Compound; Functional; Remark; Thermodynamic threshold (T = 0 K) [eV]
gas-phase dissociative electron attachment e⁻ + MgCp(vinyl) → Mg(vinyl)⁻ + Cp; r²SCAN-D4//ωB97X-D3(BJ); not checked against measurements; 2.62
gas-phase ion-pair formation e⁻ + CrCp(CO)2(NO) → CrCp(CO)(NO)⁻ + CO⁺ + e⁻; ωB97M-V//ωB97X-D3(BJ); "not checked against measurements; the double hybrid and the other functionals disagree; spin-contaminated"; 14.33